At the hybrid DFT (HSE06) level, a lead-on-cadmium substitution in ordered Mg$_{0.75}$Cd$_{0.25}$Te [P-43m, cubic] (ordered phase of the alloy) shows a lowest thermodynamically stable charge state of 0.00 e.

At the HISS level, O interstitial near the SiO$_{2}$/Si$_{3}$N$_{4}$ interface (1.4 Å into a-Si$_{3}$N$_{4}$ from interface 2, 2 Si neighbours at q = +2, 2 Si neighbours at q = -2, E$_{F}$ = E$_{VBM}$(a-Si$_{3}$N$_{4}$), vs. O$_{2}$ molecules) (remark: one site in one model; includes a wider rearrangement of the stack; its depth differs with its charge; not checked against measurements) shows a formation energy (q = +1) of -1.47 eV.

According to DFT (r2SCAN), heavily Mg-doped GaAlAs$_{2}$ (P-4m2) with 6.25% substitution on the Al sublattice (6.8×10²⁰ cm⁻³) (ordered alloy, neutral dopants in a periodic supercell, undoped r2SCAN lattice parameters, without SOC) (remark: the same calculation in HSE06 missed its lab check) has a conductivity effective mass along c for the undoped host with rigid bands at the same hole concentration of 0.482 m0 and a rigid-band in-plane (⊥ c) optical effective mass of the undoped host at the same hole density of 0.485 m0.

According to DFT (r2SCAN), an N atom (bonded to 6 Ti at 2.08 to 2.23 Å; 3.0 Å from the defect's centre; 2.1 Å into the electrode from the electrode's other outer plane) at O on N's site (4.2 Å into the electrode from the electrode's outer plane) in a stack of TiN(001)/m-HfO$_{2}$(010)/TiN(001) stack (remark: one small model of the interface; the stack has a lower, rebuilt form) has a Bader charge on N in the ground state of -1.83 e.

According to r²SCAN with half a core hole, an O atom (neighbours Ga at 1.86 Å (which has 4 O), Ga at 1.89 Å (4 O), Ga at 1.90 Å (4 O)) in amorphous ternary oxide containing gallium and zinc in a mole ratio of 2 to 1 (defect-free quenched configuration #8, spectral broadening 1 eV, measured ZnO peak used as the energy calibration standard) (remark: such values missed their lab check; a learned potential made the glass) has an oxygen K-edge photoabsorption onset (defined by σ reaching 0.25 Mb) of 533.18 eV, a centre of gravity of the oxygen K-edge X-ray absorption spectrum over 528–548 eV of 539.55 eV, an E$_{peak}$ (O K-edge XAS, peak 1 of 3) of 534.7 eV, an O K-edge absorption peak energy (2nd of 3 peaks) of 538.8 eV and an energy of the 3rd of 3 peaks in the O K-edge XAS spectrum of 546.5 eV.

According to PBE0-D3(BJ)/SMD//B3LYP-D4, the oxidation of the Si–Ge bond in SiGe (modeled by the cluster SiH$_{2}$(OH)-GeH$_{3}$) by H$_{2}$O$_{2}$ combined with HCl in aqueous solution (3 more explicit waters, c(etchant) = 1 mol/L, etchant preassembled, oxidation in multiple steps) (remark: this method missed its lab check) has a relative Gibbs energy of the pre-reactive complex (25 °C, separated reactants as zero) of 14.5 kJ/mol, a ΔG‡(TS1) relative to separated reactants (Si–O formation + 2 H transfers, 25 °C) of 49.4 kJ/mol, a ΔG$_{IM}$ relative to the sum of the isolated reactants (adduct intermediate, T = 25 °C) of 40.7 kJ/mol, a ΔG of the second saddle point relative to separated reactants, Ge-O bond formation, Si-Ge and O-O bond rupture, 2 H transfers, 25 °C of 70.3 kJ/mol and a relative Gibbs energy of the post-reaction complex (25 °C, separated reactants as zero) of -438.0 kJ/mol.

At the DFT (r2SCAN) level, vacancy-compensated Li-doped wurtzite Zn$_{0.67}$Mg$_{0.33}$O (Li on 4.17% of cation sites, vacancies on 2.08% of O sites) (zero stress, single Zn$_{30}$Mg$_{16}$Li$_{2}$O$_{47}$ SQS, homogeneous polarization switching via the nonpolar h-BN-like phase) (remark: not checked against measurements) shows an energy barrier to polarisation reversal, ΔE$_{b}$ of 45.7 meV per formula unit, an end-point energy difference of the switching path (final minus initial) at fixed dopant arrangement of 4.3 meV per formula unit and a spontaneous polarisation along c, taken as half the switched charge of 78.1 μC/cm².

At the LAK on r²SCAN geometries level, a Zn atom (bonded to 4 O; to 5 O without the defect; 2.06 Å from the defect) at an O vacancy (charge 0; the missing O was bonded to 2 In and 2 Zn; nearest metals Zn at 1.8 Å, In at 1.9 Å, Zn at 2.1 Å, In at 2.4 Å and Ga at 3.4 Å) in amorphous 4:2:3 indium-gallium-zinc oxide (remark: such values missed their lab check; a learned potential made the glass) shows a ⁶⁷Zn quadrupolar coupling constant C_Q of 24.5 MHz.

According to HSE06 on r²SCAN geometries, cubic BN (F-43m) with Cd on 6.25% of the B sites (5.3×10²¹ cm⁻³) (periodic array of neutral dopants, at the undoped r2SCAN lattice, no spin-orbit coupling) (remark: not checked against measurements; its carriers are neither clearly free nor bound; the valence band edge is ill-defined) has a calculated band-centre energy of the second-lowest minority-spin gap-state band, referenced to the VBM of 0.84 eV, a calculated lowest energy of the second-lowest minority-spin intragap impurity band above the VB edge of 0.65 eV, a calculated E$_{top}$ − E$_{VBM}$ of the second-lowest minority-spin impurity band in the gap of 1.21 eV, an occupancy of the second-lowest minority-spin band of impurity states in the forbidden gap of 52 %, a localization on Cd of the next-to-lowest minority-spin impurity band in the gap of 21 % and a neighbor-atom character around Cd of the second-lowest in-gap impurity band in the minority-spin channel of 44 %.

According to r²SCAN+rVV10//rev-vdW-DF2, the dissociation Si$_{3}$H$_{8}$* → SiH$_{3}$SiH$_{2}$SiH$_{2}$* + H* on the mixed Ru/Si-terminated RuSi(110) surface (CsCl structure) precovered with 6.2 CO per nm² (in-plane cell area 0.97 nm²) (remark: not checked against measurements; it may split as it lands) has a ΔE$_{r}$ (each adsorbed species calculated separately) of -0.48 eV.

At the DFT (PBEsol) level, Ca-doped, O-deficient tetragonal Hf$_{0.5}$Zr$_{0.5}$O$_{2}$ (P42/nmc) with Ca on 6.25% of cation sites and compensating vacancies on 3.12% of O sites (epitaxially strained to the (111) plane of the polar phase at +2% biaxial strain, in its own lowest-energy orientation, single Hf$_{15}$Zr$_{15}$Ca$_{2}$O$_{62}$ SQS) (remark: the same calculation in r2SCAN+rVV10 missed its lab check; the tetragonal cell is distorted, and is tetragonal only on average) shows a relative energy with respect to the ferroelectric Pca2_1 film of -25.0 meV per formula unit.

According to HISS, the nitrogen vacancy with an added oxygen atom near the interface of HfO$_{2}$ deposited on GaN(0001) (in the GaN, 1.5 Å away from interface 1 with HfO$_{2}$, gallium face (0001)) (remark: one site in one model; the defect moves or rebonds away from this site; includes a wider rearrangement of the stack; its depth differs with its charge; not checked against measurements) has a binding energy relative to an isolated O atom with the Fermi level at the conduction band minimum of GaN (positive = bound) of 7.04 eV.

At the harmonic transition-state theory on optB88-vdW//rev-vdW-DF2 level, the reaction Ir(C2H4)2(acac)* → Ir(C2H4)2* + acac* on Ir(211) precovered with 7.7 NH per nm² (1.82 nm² cell, acac: acetylacetonate) (remark: the same calculation in rev-vdW-DF2 missed its lab check on clean surfaces' barriers; the barrier may be far too high, as the path may not begin at the reactant's lowest pose; DFT didn't follow the whole path; may be too fast, as any rise to the separated fragments isn't counted) shows a decadic logarithm of the forward rate coefficient in s⁻¹ at 200 °C of -1.4, a decadic logarithm of the forward rate coefficient in s⁻¹ at 300 °C of 0.8, a decadic logarithm of the forward rate coefficient in s⁻¹ at 400 °C of 2.3 and a log10(reaction probability per collision from the gas) at 300 °C, site blocking by the layer ignored of -3.6.

According to ωB97M-V//ωB97X-D3(BJ), the gas-phase dissociation Co(C2Me2)(CO)2(NO)⁻ → Co(C2Me2)(CO)2 + NO⁻ (C2Me2: 2-butyne) (remark: not checked against measurements; spin-contaminated) has a dissociation energy at 0 K of 1.62 eV.

At the HSE06 on r²SCAN geometries level, Cl substituting for C at the Si-core basal-plane 30° Shockley partial in silicon carbide (SiC) [P6$_{3}$mc, hexagonal] (4H polytype, Burgers vector 1/3⟨1-100⟩, line along ⟨11-20⟩, glide plane (0001), core structure: glide set, with its core atoms paired along the line, one defect per 12.3 Å of line) (remark: not checked against measurements) shows a lowest-formation-energy charge state in the dislocation core, E$_{F}$ at midgap of 3 e, a ground-state charge of the defect in bulk material away from the dislocation, E$_{F}$ at the middle of the band gap of 3 e, a charge transition level ε(+3/+1) at the dislocation core, relative to the bulk VBM of 1.76 eV, a charge transition level ε(+1/0) at the dislocation core, relative to the bulk VBM of 2.56 eV, a charge transition level ε(0/-1) at the dislocation core, relative to the bulk VBM of 2.86 eV and a +3/+2 charge-state transition energy in the bulk crystal, away from the dislocation, referenced to the bulk valence band edge of 1.85 eV.

At the r²SCAN with a full core hole level, an O atom (neighbours Ga at 1.85 Å (which has 4 O), Ga at 1.90 Å (5 O), Ga at 2.05 Å (5 O)) in amorphous 1:2:1 indium-gallium-zinc oxide (defect-free quenched configuration #8, spectral broadening 1 eV, measured ZnO peak used as the energy calibration standard) (remark: not checked against measurements; a learned potential made the glass) shows an oxygen K-edge photoabsorption cross section at peak 1 of 3 of 1.08 Mb, a cross section at the 2nd of 3 maxima in the O K-edge NEXAFS of 0.71 Mb and an absolute height of the 3rd of 3 oxygen K-edge absorption peaks of 0.44 Mb.

According to ωB97M-V/SMD//B3LYP-D4, the B(NH$_{2}$)(OH)–NHB(NH$_{2}$)$_{2}$ cluster model of boron nitride with its B–N bond cleaved by H$_{3}$PO$_{4}$ in aqueous solution (1 M etchant, 3 more waters treated explicitly, associative channel) (remark: this method missed its lab check; probably overstates the barrier, as another protonated group would leave first) has a gas-phase electronic energy component of the Gibbs free energy of activation at 25 °C of 12.9 kJ/mol, a continuum solvation correction ΔΔG_solv to the free-energy barrier at 25 °C of 43.7 kJ/mol, a zero-point energy contribution to the Gibbs free energy of activation at 25 °C of -7.8 kJ/mol, a thermal enthalpy contribution to the Gibbs free energy of activation at 25 °C of -0.1 kJ/mol and a -TΔS term in the Gibbs free energy barrier at 25 °C of -0.3 kJ/mol.

According to HSE06 on r²SCAN geometries, an O atom (neighbours Zn at 1.88 Å (which has 3 O), Zn at 2.05 Å (5 O), In at 2.07 Å (4 O); H at 2.26 Å; 2.26 Å from the defect) at an O vacancy with one H 3.8 Å away (charge -1; as H on metal; the missing O was bonded to 1 Ga and 2 Zn; the metals nearest to the vacant site are In at 1.6 Å, In at 1.8 Å, Zn at 1.9 Å, Zn at 3.5 Å and In at 3.6 Å) in amorphous In-Ga-Zn oxide (In:Ga:Zn = 5:1:3) (remark: such values missed their lab check; a learned potential made the glass; it may ionize in a larger cell; metals trap two of the electrons, and in HSE06 such forms are almost never as stable as charge +1) has a NQCC C_Q for ¹⁷O of 5.03 MHz and an EFG asymmetry parameter η of 0.54.

At the r²SCAN+rVV10 level, one Cd atom on suspended single-layer 1T-HfSe$_{2}$ with a closest-spaced pair of V_Se, one per face (at the minimum-energy position) (remark: the spin state depends on the k-mesh) shows a m$_{Hirshfeld}$(Cd) of 0.09 μB and a net spin moment of 0.0 μB.

According to r²SCAN molecular dynamics, the recoil ejection of Al from the surface of AlN(10-10) fully terminated with F on the top Al atoms and H on the top N atoms, one per atom (PKA: Al with 4 Al–N bonds to the surface, depth from topmost atom: 2.45 Å, direction: outward normal, cell: 0.93 nm², temperature: 0 K) (remark: not checked against measurements; it probably comes clear as an ion, and the cost of making it neutral is counted; it probably has to squeeze past another atom; a weaker kick sends it skimming sideways, and might free it in the end) has a minimum recoil energy for ejection of 22.8 eV and a threshold recoil energy normalized to the frozen-atom removal energy of 1.63.

According to ωB97M-V/C-PCM//B3LYP-D4, aqueous-phase scission of the cadmium–sulfur bond in Cd(OH)(H$_{2}$O)$_{2}$-SH (a molecular model for CdS) by HCl (explicit solvation by 3 extra waters, 1 molar etchant in preassociated form, bond from metal to entering group formed first) (remark: this method missed its lab check; includes the metal's uptake of water; the metal may hold too few waters) has a relative Gibbs energy of the pre-reactive complex (25 °C, separated reactants as zero) of -90.6 kJ/mol, a Gibbs energy of activation Δ‡G for TS1 measured from the isolated reactants (formation of the Cd-Cl bond, 25 °C) of -88.1 kJ/mol, an intermediate free energy referenced to the free reactants (bond not yet broken, entering group other than water bonded to the metal, 25 °C) of -101.4 kJ/mol, a free energy of the second transition state (Cd–S bond breaking) relative to the isolated reactants at 25 °C of -47.3 kJ/mol and a relative Gibbs energy of the post-reaction complex (25 °C, separated reactants as zero) of -50.1 kJ/mol.

According to r²SCAN+rVV10, the band of the Mo-N stretch of N bonded to C and Mo (mixed with the C-N stretch of N bonded to C and Mo; bend of NH bonded to Mo and Si; one mode per cell) at the reacting site after the step N-H* + Mo(NtBu)2(NMe2)2 → N-Mo(NtBu)2(NMe2)* + HNMe2 on β-phase Si$_{3}$N$_{4}$ (0001) surface with areal densities of 6.0 NH$_{2}$/nm² and 6.0 NH/nm² (in-plane cell area of 1.5 nm²) (remark: not checked against measurements; the product may have lower forms) has an infrared intensity per cell for polarization perpendicular to the surface of 31 km/mol.

At the r²SCAN on r²SCAN+rVV10 geometries level, a Cl atom (bonded to Zr, and to Hf of the surface; one of 2 alike) of intact adsorbed ZrCl4 on bare monoclinic-phase HfO$_{2}$ (001) substrate (adsorbed at a surface density of 0.95 × 10¹⁴ per cm²) (remark: the surface is metastable, as it has a lower form; partly dissociated, with a bond stretched by over 18%; a bond of the surface opens) shows a Bader charge on Cl in the ground state of -0.64 e, a final-state partial charge on Cl from Bader analysis, including the charge of the core hole of 0.05 e, a change in adsorbate Bader electron population from the ground state to the core-hole state (overestimates electron transfer) of 0.22 and a full span of initial-state Cl 2p3/2 XPS shifts within the set of like atoms (highest − lowest) of 0.22 eV.

According to DFT (r2SCAN), an O atom (bonded to 3 In; 3.78 Å from the defect) at interstitial H (charge +1; as a hydroxyl; nearest metals In at 2.5 Å, In at 2.5 Å, In at 2.6 Å, In at 2.9 Å and Ga at 3.0 Å) in amorphous ternary oxide containing indium and gallium in a mole ratio of 2 to 1 (remark: not checked against measurements; a learned potential made the glass; without the cell's charged background, about 0.2 eV higher per unit of positive charge; with the core hole its sign may differ) has an initial-state O 1s binding energy relative to the average for oxygen in the defect-free film of -0.49 eV and an initial-state O 1s core-level binding energy shift relative to the same atom in the defect-free structure of 0.10 eV.

At the DFT (PBEsol) level, layered hexagonal AlN alloyed with Ca and Zr (8.33% and 8.33% of the cation sublattice, respectively), flat layers imposed (pinned to the wurtzite polymorph's (0001) surface mesh, biaxial in-plane strain of +3%, cation disorder from a single Al$_{40}$Ca$_{4}$Zr$_{4}$N$_{48}$ SQS) (remark: not checked against measurements) shows an a-axis length of 3.310 Å and a c-axis lattice parameter of 4.395 Å.

At the r²SCAN+rVV10 level, the ligand transfer F* + AlCl(CH3)2 → Cl* + AlF(CH3)2, which hands Cl to a top Zn atom (originally bonded to 5 F; already with 1 Cl in place of as many F) on ZnF$_{2}$ surface with (110) orientation (surface area of 1.65 nm² per cell) (remark: not checked against measurements; other bonds change too) shows an energy change from the separated reactants to the products as adsorbed, desorption not included of -1.92 eV.

According to LAK on r²SCAN geometries, an In atom (bonded to 4 O and 1 H; to 5 O without the defect; 2.12 Å from the defect) at an O vacancy with two H 3.5 and 4.1 Å away (charge 0; as two H on metals; the missing O was bonded to 1 In and 2 Ga; the metals nearest to the vacant site are Ga at 2.0 Å, In at 2.0 Å, Ga at 2.3 Å, In at 3.0 Å and In at 3.5 Å) in amorphous ternary oxide containing indium and gallium in a mole ratio of 1 to 2 (remark: such values missed their lab check, which had only other elements; a learned potential made the glass; the sign means little, as η is near 1) has a ¹¹⁵In quadrupolar coupling constant C_Q of -229 MHz.

At the DD-r²SCAN level, a pair made of a carbon-on-silicon substitution and a sulfur-on-oxygen substitution in quartz (silica) [P3$_{2}$21, trigonal] (ground-state structure at each charge state q) (remark: not checked against measurements) shows a relaxation volume in charge state +1 with the Fermi level at the valence band maximum of -1.0 Å^3 and a V$_{rel}$ (q = +1, E$_{F}$ = CBM) of 19.6 Å^3.

According to HSE06 on r²SCAN geometries, an O atom (neighbours Ga at 1.83 Å (which has 4 O), Zn at 1.96 Å (4 O), In at 2.18 Å (3 O); 3.1 Å from the defect) at an O vacancy holding one H (charge 0; as H on metal; the missing O was bonded to 2 In and 1 Zn; nearest metals In at 2.1 Å, Zn at 2.5 Å, In at 2.5 Å, Zn at 2.6 Å and Zn at 3.7 Å) in amorphous InGaZnO4 of low density (4.75 g/cm³) (remark: not checked against measurements; a learned potential made the glass; this form is never the stable one in HSE06) has a ¹⁷O a$_{iso}$ of -81.0 MHz, a ¹⁷O hyperfine principal value (smallest in magnitude) of -68.0 MHz, an intermediate-magnitude principal value of the ¹⁷O hyperfine tensor of -69.0 MHz and an oxygen-17 principal hyperfine parameter A of largest magnitude of -106 MHz.

According to DFT (LDA), polar orthorhombic (Pca21) HfO2 with Y on 3.12% of the cation sites and P on 3.12% of the cation sites (stress-free, one quasi-random Hf30YPO64 cell, single domain, axis 1 the long one and 3 along the polarization as counted from fluorite) (remark: not checked against measurements) has a piezoelectric modulus e$_{33}$ of -1.29 C/m², a piezoelectric modulus e$_{31}$ of -1.35 C/m², a piezoelectric modulus e$_{32}$ of -1.35 C/m², a piezoelectric modulus e$_{15}$ of -0.12 C/m² and a piezoelectric modulus e$_{24}$ of 0.72 C/m².

According to r²SCAN+rVV10, the Pt(111)/w-AlN(0001)/Pt(111) capacitor in short circuit (8 cation planes thick, fcc Pt strained to fit the film, abrupt single-domain model, with 2/3 N added for each outermost cation at its top interface, polarized away from the top interface, planes counted from the interface that the polarization points away from) (remark: not checked against measurements; an electrode reconstructed) has a Fermi-level density of states of cation layer 7 of 0.0035 per eV per cation and a Fermi-level density of states of cation layer 8 of 0.0081 per eV per cation.

According to DFT (PBEsol), monoclinic (P21/c) HfO2 with Sr on 6.25% of the cation sites and W on 6.25% of the cation sites (stress-free, one quasi-random Hf28Sr2W2O64 cell) (remark: not checked against measurements) has a total energy difference with respect to the polar Pca2_1 polymorph of -40.9 meV per formula unit.